Relaxed structures from a DFT study of Sb on Al's site at the Sb core of the 90° Shockley partial in AlSb (F-43m)

They can include metastable forms and reference structures, such as a clean host or a free molecule. Learned potentials proposed many of the starting structures, and made any amorphous part.

The defect in the dipole's cell (Al287Sb289), relaxed in r2SCAN:
576
Lattice="21.3824 -21.4636 0.0156 23.9224 21.4636 -0.0279 0 0 17.4789" pbc="T T T"
Sb 22.243 -18.338 0.015
Al 24.74 -17.438 0.019
Sb 24.628 -14.759 0.014
Sb 17.065 -14.745 0.011
Al 19.593 -13.851 0.015
Al 27.114 -13.825 0.011
Sb 11.952 -11.188 0.019
Sb 19.557 -11.17 0.013
Sb 27.079 -11.158 0.013
Al 22.082 -10.28 0.014
Al 29.586 -10.292 0.009
Sb 22.119 -7.603 0.015
Sb 29.607 -7.626 0.026
Al 9.371 -6.671 0.018
Al 17.088 -6.694 0.006
Al 24.636 -6.693 0.021
Sb 32.182 -4.062 0.049
Sb 9.277 -3.991 0.021
Sb 17.219 -4.017 0.003
Sb 24.762 -4.021 0.018
Al 4.179 -3.121 0.014
Al 19.784 -3.128 0.01
Al 27.276 -3.095 0.017
Sb 20.157 -0.468 0.006
Sb 27.627 -0.44 0.001
Al 1.248 0.455 0.033
Al 22.681 0.46 -0.002
Sb 23.024 3.124 0.008
Sb 30.646 3.08 -0.002
Sb 38.583 3.09 0.009
Sb 15.634 3.259 0
Al 33.264 3.899 0.045
Al 25.563 4.035 0.008
Al 41.102 4.04 -0.01
Al 18.128 4.074 0.009
Sb 33.315 6.618 0.017
Sb 18.206 6.729 0.01
Sb 25.687 6.712 0.006
Al 20.707 7.614 0.003
Al 28.225 7.601 0.01
Al 35.856 7.56 -0.008
Sb 13.219 10.258 -0.004
Sb 20.731 10.281 0.004
Sb 28.265 10.283 0.003
Al 15.731 11.115 0.018
Al 23.236 11.187 -0.004
Al 30.8 11.173 0.009
Sb 23.193 13.861 -0.011
Sb 30.772 13.86 -0.005
Al 18.199 14.685 -0.015
Al 25.704 14.761 -0.011
Sb 25.588 17.436 -0.021
Al 20.562 18.317 -0.016
Al 32.086 -6.708 0.087
Sb 3.795 -0.453 0.099
Al 8.66 0.427 0.066
Sb 15.702 13.773 0.063
Al 34.703 -3.272 0.18
Al 15.092 0.67 0.325
Sb 35.181 -0.664 0.631
Al 12.729 0.658 1.409
Sb 37.831 -0.649 1.914
Sb 13.321 -3.894 2.024
Al 13.26 -6.601 2.12
Sb 31.248 -0.469 2.121
Sb 11.937 3.169 2.064
Al 7.062 4.071 2.146
Al 9.468 7.624 2.127
Sb 18.486 -18.321 2.192
Al 20.997 -17.421 2.201
Sb 20.868 -14.747 2.197
Sb 28.359 -14.728 2.176
Al 15.744 -13.894 2.195
Al 23.379 -13.857 2.197
Sb 15.743 -11.189 2.19
Sb 23.336 -11.181 2.195
Sb 30.823 -11.185 2.178
Al 33.338 -10.364 2.191
Al 18.283 -10.282 2.2
Al 25.84 -10.275 2.201
Al 10.693 -10.238 2.207
Sb 33.346 -7.718 2.195
Sb 18.326 -7.593 2.207
Sb 25.871 -7.603 2.198
Sb 10.707 -7.523 2.199
Al 20.867 -6.703 2.203
Al 28.374 -6.702 2.204
Sb 5.496 -3.995 2.207
Sb 20.998 -4.024 2.212
Sb 28.482 -4.033 2.192
Al 38.26 -3.278 2.17
Al 15.964 -3.07 2.168
Al 23.537 -3.109 2.202
Al 30.988 -3.14 2.223
Al 8.022 -3.043 2.246
Sb 23.855 -0.442 2.208
Al 19.037 0.438 2.228
Al 26.397 0.48 2.173
Al 42.826 0.48 2.164
Sb 4.603 3.114 2.186
Sb 19.296 3.111 2.195
Sb 26.817 3.137 2.195
Al 37.168 3.888 2.181
Al 21.803 4.024 2.198
Al 29.401 4.005 2.191
Al 14.381 4.146 2.154
Sb 37.123 6.609 2.174
Sb 21.927 6.7 2.191
Sb 29.496 6.693 2.193
Sb 14.451 6.792 2.188
Al 16.967 7.599 2.192
Al 24.442 7.613 2.191
Al 32.058 7.554 2.211
Sb 16.979 10.256 2.201
Sb 24.484 10.292 2.185
Sb 32.09 10.265 2.192
Al 19.477 11.158 2.188
Al 27.006 11.195 2.186
Sb 19.435 13.825 2.183
Sb 26.981 13.876 2.179
Al 21.929 14.741 2.176
Al 29.507 14.785 2.182
Sb 21.814 17.412 2.166
Al 24.301 18.328 2.165
Sb 23.955 21 2.179
Al 35.84 -6.849 2.284
Sb 16.543 -0.45 2.263
Al 5.11 0.457 2.26
Sb 34.515 3.024 2.285
Sb 35.801 -4.208 2.379
Sb 7.71 -0.369 2.418
Al 33.725 0.447 2.563
Sb 12.771 -0.408 3.941
Al 38.917 0.452 4.198
Sb 14.504 -7.522 4.343
Al 12.163 -3.005 4.269
Sb 41.505 -0.458 4.268
Al 30.088 0.459 4.299
Sb 15.549 3.112 4.32
Sb 38.559 3.11 4.344
Al 41.1 4.026 4.339
Al 10.733 4.112 4.272
Sb 10.718 6.771 4.298
Al 20.554 18.339 4.335
Sb 22.252 -18.335 4.385
Al 24.75 -17.436 4.388
Sb 17.062 -14.758 4.375
Sb 24.623 -14.764 4.382
Al 19.59 -13.862 4.379
Al 27.12 -13.87 4.376
Sb 11.957 -11.187 4.386
Sb 19.559 -11.182 4.379
Sb 27.068 -11.202 4.377
Al 22.082 -10.288 4.379
Al 29.567 -10.328 4.363
Al 14.483 -10.233 4.366
Sb 29.567 -7.675 4.372
Sb 22.123 -7.61 4.38
Al 32.08 -6.879 4.37
Al 17.067 -6.659 4.391
Al 24.637 -6.697 4.379
Al 9.454 -6.546 4.39
Sb 32.081 -4.251 4.366
Sb 39.486 -4.094 4.381
Sb 17.162 -3.971 4.404
Sb 24.767 -4.024 4.38
Sb 9.483 -3.813 4.396
Al 4.152 -3.133 4.382
Al 19.75 -3.109 4.396
Al 27.284 -3.113 4.373
Sb 3.784 -0.462 4.383
Sb 27.573 -0.445 4.367
Al 15.269 0.422 4.421
Al 1.26 0.461 4.368
Al 22.673 0.461 4.424
Sb 23.032 3.126 4.385
Sb 30.653 3.096 4.401
Sb 8.239 3.254 4.363
Al 18.055 3.997 4.37
Al 25.569 4.042 4.377
Sb 33.316 6.639 4.424
Sb 18.173 6.671 4.372
Sb 25.699 6.722 4.375
Al 13.212 7.636 4.369
Al 20.678 7.579 4.374
Al 28.237 7.621 4.371
Al 35.866 7.562 4.367
Sb 13.209 10.286 4.374
Sb 20.715 10.252 4.368
Sb 28.291 10.31 4.367
Al 15.732 11.101 4.391
Al 23.22 11.169 4.37
Al 30.829 11.223 4.367
Sb 15.722 13.746 4.418
Sb 23.181 13.844 4.362
Sb 30.84 13.93 4.36
Al 18.192 14.704 4.371
Al 25.691 14.747 4.361
Sb 25.57 17.421 4.352
Al 34.51 -3.303 4.547
Sb 20.126 -0.448 4.476
Al 33.283 3.931 4.475
Al 8.825 0.664 4.701
Sb 33.992 -0.683 5.037
Al 11.183 0.65 5.787
Sb 31.379 -0.653 6.346
Sb 37.929 -0.5 6.434
Sb 11.91 3.165 6.439
Sb 15.767 -11.154 6.547
Sb 30.825 -11.189 6.541
Al 28.359 -6.742 6.547
Al 13.257 -6.6 6.549
Sb 13.311 -3.892 6.543
Al 30.95 -3.277 6.532
Al 38.226 -3.177 6.54
Al 42.764 0.458 6.476
Al 14.402 4.035 6.519
Sb 14.435 6.708 6.537
Sb 37.189 6.699 6.549
Al 9.474 7.612 6.497
Sb 19.443 13.804 6.542
Sb 26.969 13.856 6.545
Al 21.927 14.751 6.541
Al 29.494 14.756 6.541
Sb 21.808 17.428 6.525
Al 24.299 18.341 6.533
Sb 23.949 21.016 6.516
Sb 18.456 -18.335 6.558
Al 20.976 -17.437 6.567
Sb 20.854 -14.759 6.568
Sb 28.357 -14.722 6.576
Al 23.368 -13.87 6.567
Al 15.793 -13.844 6.561
Sb 23.325 -11.192 6.567
Al 18.304 -10.27 6.563
Al 25.829 -10.291 6.555
Al 33.331 -10.335 6.569
Al 10.696 -10.238 6.571
Sb 33.34 -7.686 6.571
Sb 18.347 -7.589 6.56
Sb 25.854 -7.621 6.564
Sb 10.707 -7.525 6.571
Al 35.848 -6.846 6.6
Al 20.885 -6.701 6.566
Sb 35.814 -4.205 6.649
Sb 28.44 -4.082 6.564
Sb 5.47 -4.031 6.557
Sb 21.022 -4.027 6.565
Al 7.983 -3.068 6.561
Al 23.562 -3.112 6.57
Al 15.922 -3.037 6.612
Sb 23.922 -0.45 6.585
Al 4.896 0.447 6.609
Al 18.821 0.449 6.646
Al 26.444 0.487 6.572
Sb 4.596 3.124 6.563
Sb 19.267 3.106 6.565
Sb 26.813 3.147 6.568
Al 21.789 4.013 6.564
Al 29.378 4.035 6.561
Al 37.275 4.011 6.566
Al 7.065 4.079 6.575
Sb 21.919 6.692 6.561
Sb 29.489 6.717 6.563
Al 16.947 7.56 6.557
Al 24.438 7.601 6.56
Al 32.041 7.602 6.58
Sb 16.976 10.219 6.563
Sb 24.48 10.279 6.554
Sb 32.083 10.298 6.56
Al 19.473 11.138 6.552
Al 27.003 11.177 6.553
Sb 7.382 -0.447 6.658
Sb 34.734 3.088 6.652
Sb 16.212 -0.365 6.784
Al 35.477 0.495 6.878
Sb 11.151 -0.433 8.3
Al 11.794 -3.033 8.63
Al 39.107 0.419 8.632
Al 10.745 4.094 8.636
Al 27.112 -13.827 8.745
Sb 27.078 -11.16 8.743
Al 14.497 -10.262 8.738
Al 29.584 -10.295 8.715
Sb 14.54 -7.568 8.712
Sb 29.606 -7.627 8.732
Al 17.093 -6.69 8.748
Al 24.646 -6.689 8.749
Al 32.09 -6.718 8.703
Sb 39.481 -4.112 8.704
Sb 17.226 -4.013 8.745
Al 27.311 -3.097 8.747
Sb 41.636 -0.465 8.697
Sb 27.761 -0.442 8.688
Al 30.356 0.466 8.672
Sb 8.301 3.118 8.728
Sb 30.696 3.124 8.717
Sb 38.576 3.077 8.741
Sb 15.633 3.261 8.738
Al 41.098 4.029 8.729
Sb 18.204 6.732 8.748
Sb 25.689 6.711 8.749
Sb 10.709 6.752 8.68
Al 13.215 7.594 8.722
Al 20.705 7.617 8.745
Al 35.872 7.577 8.737
Sb 13.215 10.258 8.722
Sb 20.729 10.285 8.742
Sb 28.267 10.279 8.744
Al 15.738 11.084 8.747
Al 23.233 11.19 8.737
Sb 15.718 13.732 8.747
Sb 23.19 13.865 8.729
Sb 30.772 13.861 8.736
Al 18.198 14.692 8.718
Al 25.702 14.763 8.729
Sb 25.584 17.438 8.719
Al 20.555 18.323 8.712
Sb 22.239 -18.34 8.755
Al 24.738 -17.439 8.758
Sb 17.064 -14.751 8.751
Sb 24.626 -14.76 8.753
Al 19.592 -13.854 8.756
Sb 11.959 -11.175 8.76
Sb 19.559 -11.171 8.754
Al 22.085 -10.278 8.752
Sb 22.127 -7.599 8.759
Al 9.372 -6.671 8.759
Sb 32.194 -4.066 8.752
Sb 9.277 -3.991 8.762
Sb 24.786 -4.012 8.761
Al 4.176 -3.121 8.754
Al 19.792 -3.124 8.755
Sb 3.784 -0.454 8.835
Sb 20.173 -0.464 8.756
Al 8.661 0.426 8.807
Al 1.232 0.452 8.766
Al 22.705 0.459 8.758
Sb 23.028 3.125 8.752
Al 25.567 4.035 8.756
Al 33.305 3.963 8.788
Al 18.125 4.077 8.751
Sb 33.324 6.664 8.752
Al 28.228 7.597 8.755
Al 30.8 11.175 8.752
Al 34.72 -3.273 8.867
Al 15.089 0.672 9.067
Sb 35.208 -0.667 9.258
Al 12.727 0.658 10.15
Sb 37.831 -0.644 10.72
Sb 33.409 -7.766 10.8
Sb 13.321 -3.893 10.763
Sb 11.936 3.169 10.803
Sb 18.477 -18.325 10.935
Al 20.989 -17.423 10.94
Sb 20.867 -14.748 10.938
Sb 28.355 -14.729 10.914
Al 15.749 -13.892 10.937
Al 23.379 -13.856 10.935
Sb 15.749 -11.187 10.931
Sb 23.34 -11.178 10.935
Sb 30.809 -11.194 10.898
Al 33.331 -10.434 10.942
Al 18.288 -10.279 10.941
Al 25.846 -10.274 10.929
Sb 18.334 -7.588 10.949
Sb 25.877 -7.599 10.942
Sb 10.708 -7.522 10.94
Al 20.876 -6.697 10.944
Al 28.371 -6.666 10.871
Al 13.26 -6.599 10.86
Sb 5.494 -3.995 10.947
Sb 28.507 -4.008 10.948
Al 38.264 -3.276 10.906
Al 15.964 -3.069 10.906
Al 23.561 -3.101 10.944
Al 31.01 -3.108 10.905
Sb 23.944 -0.44 10.94
Al 26.525 0.461 10.915
Al 42.797 0.472 10.898
Sb 4.6 3.113 10.925
Sb 19.295 3.115 10.935
Sb 26.842 3.129 10.928
Al 37.173 3.885 10.922
Al 21.804 4.028 10.938
Al 29.426 3.986 10.945
Al 7.06 4.069 10.885
Al 14.381 4.142 10.895
Sb 37.133 6.609 10.915
Sb 21.927 6.703 10.93
Sb 29.509 6.68 10.931
Sb 14.454 6.787 10.926
Al 9.466 7.608 10.864
Al 16.97 7.597 10.935
Al 24.442 7.614 10.932
Sb 16.984 10.253 10.94
Sb 24.484 10.293 10.925
Sb 32.092 10.268 10.935
Al 19.479 11.165 10.927
Al 27.007 11.194 10.926
Sb 19.432 13.833 10.919
Sb 26.98 13.876 10.918
Al 21.927 14.748 10.914
Al 29.506 14.785 10.923
Sb 21.801 17.418 10.902
Al 24.291 18.331 10.902
Sb 23.935 21.003 10.911
Al 10.695 -10.237 10.951
Al 35.923 -6.894 10.983
Sb 35.833 -4.29 11.026
Sb 21.017 -4.017 10.953
Al 8.02 -3.043 10.985
Sb 16.543 -0.449 11
Sb 31.334 -0.448 10.952
Al 19.036 0.442 10.967
Al 5.104 0.456 10.995
Sb 34.524 3.056 11.002
Al 32.064 7.559 10.961
Sb 7.706 -0.369 11.156
Al 33.831 0.458 11.19
Sb 12.769 -0.408 12.68
Al 12.162 -3.006 13.007
Sb 41.528 -0.453 13.039
Al 38.926 0.415 12.992
Al 10.734 4.109 13.012
Sb 10.719 6.77 13.038
Sb 22.251 -18.332 13.124
Al 24.751 -17.432 13.127
Sb 17.06 -14.766 13.117
Sb 24.627 -14.756 13.121
Al 19.588 -13.864 13.121
Al 27.127 -13.866 13.116
Sb 11.959 -11.193 13.127
Sb 19.563 -11.182 13.119
Sb 27.069 -11.185 13.118
Al 29.593 -10.375 13.105
Al 22.087 -10.284 13.12
Al 14.483 -10.235 13.106
Sb 29.442 -7.687 13.12
Sb 22.133 -7.606 13.121
Sb 14.505 -7.523 13.082
Al 17.066 -6.659 13.129
Al 24.646 -6.681 13.123
Sb 32.117 -6.744 13.122
Al 9.453 -6.546 13.13
Sb 39.478 -4.083 13.13
Sb 17.165 -3.97 13.14
Sb 24.791 -4.012 13.124
Sb 9.482 -3.813 13.135
Al 4.147 -3.133 13.12
Al 19.753 -3.106 13.129
Al 27.308 -3.086 13.139
Sb 3.779 -0.461 13.118
Sb 27.692 -0.436 13.137
Al 1.253 0.462 13.098
Al 22.697 0.458 13.139
Sb 15.55 3.109 13.059
Sb 23.041 3.125 13.117
Sb 38.544 3.083 13.092
Sb 8.238 3.255 13.102
Al 18.054 4 13.111
Al 25.582 4.032 13.114
Al 41.08 4.014 13.084
Sb 18.173 6.675 13.117
Sb 25.704 6.715 13.109
Al 13.217 7.618 13.11
Al 20.679 7.582 13.113
Al 28.243 7.613 13.108
Al 35.869 7.554 13.11
Sb 13.23 10.274 13.116
Sb 20.715 10.255 13.107
Sb 28.292 10.304 13.104
Al 15.754 11.096 13.137
Al 23.22 11.172 13.109
Al 30.83 11.22 13.111
Sb 23.178 13.848 13.1
Sb 30.839 13.927 13.101
Al 18.206 14.718 13.114
Al 25.688 14.749 13.099
Sb 25.563 17.423 13.089
Al 20.552 18.347 13.08
Sb 32.18 -3.891 13.178
Al 34.75 -3.242 13.201
Sb 35.076 -0.669 13.179
Sb 20.142 -0.446 13.2
Al 15.267 0.42 13.158
Sb 30.668 3.081 13.155
Al 33.283 3.914 13.219
Sb 33.323 6.627 13.166
Sb 15.735 13.743 13.165
Al 30.266 0.407 13.261
Al 8.824 0.663 13.439
Al 11.182 0.65 14.526
Al 42.798 0.462 15.224
Sb 11.91 3.165 15.179
Al 9.477 7.602 15.241
Sb 18.457 -18.334 15.3
Al 20.976 -17.434 15.307
Sb 20.859 -14.755 15.308
Sb 28.357 -14.72 15.318
Al 15.778 -13.86 15.299
Al 23.374 -13.863 15.309
Sb 15.761 -11.166 15.286
Sb 23.334 -11.183 15.307
Sb 30.82 -11.192 15.303
Al 33.335 -10.394 15.303
Al 18.298 -10.276 15.301
Al 25.841 -10.277 15.309
Al 10.694 -10.243 15.309
Sb 18.342 -7.594 15.296
Sb 25.871 -7.603 15.306
Sb 10.706 -7.529 15.31
Al 20.88 -6.703 15.303
Al 13.255 -6.602 15.287
Sb 5.468 -4.031 15.294
Sb 21.016 -4.03 15.298
Sb 28.5 -4.019 15.321
Sb 13.31 -3.893 15.281
Al 7.982 -3.068 15.299
Al 23.555 -3.111 15.305
Al 38.254 -3.145 15.308
Al 15.921 -3.038 15.347
Sb 23.915 -0.451 15.309
Sb 31.689 -0.477 15.332
Sb 37.949 -0.477 15.273
Al 4.894 0.448 15.344
Al 26.438 0.476 15.296
Sb 4.596 3.126 15.301
Sb 19.269 3.104 15.3
Sb 26.817 3.14 15.305
Al 14.404 4.029 15.257
Al 21.792 4.011 15.296
Al 29.387 4.031 15.31
Al 37.24 3.966 15.307
Al 7.065 4.079 15.315
Sb 14.44 6.7 15.278
Sb 21.921 6.691 15.296
Sb 29.489 6.713 15.302
Sb 37.176 6.666 15.293
Al 16.948 7.566 15.302
Al 24.441 7.598 15.293
Al 32.044 7.584 15.324
Sb 16.978 10.229 15.321
Sb 24.48 10.278 15.29
Sb 32.084 10.286 15.301
Al 19.478 11.139 15.293
Al 27.003 11.176 15.289
Sb 19.444 13.805 15.286
Sb 26.969 13.855 15.281
Al 21.929 14.751 15.284
Al 29.493 14.757 15.28
Sb 21.807 17.426 15.267
Al 24.299 18.34 15.274
Sb 23.973 21.018 15.263
Al 35.919 -6.792 15.353
Al 28.365 -6.669 15.371
Sb 35.829 -4.164 15.421
Al 30.967 -3.018 15.41
Sb 7.38 -0.446 15.396
Al 18.823 0.447 15.37
Sb 34.699 3.015 15.393
Sb 33.414 -7.722 15.458
Sb 16.213 -0.367 15.517
Al 35.345 0.382 15.567
Sb 11.15 -0.433 17.039
Al 30.189 0.412 17.323
Sb 14.535 -7.575 17.449
Al 11.794 -3.033 17.368
Al 39.189 0.457 17.388
Al 10.746 4.095 17.377
Sb 10.712 6.753 17.425
Al 14.489 -10.271 17.475
Sb 39.49 -4.123 17.458
Sb 41.686 -0.468 17.45
Sb 8.302 3.119 17.467
Al 13.218 7.594 17.456
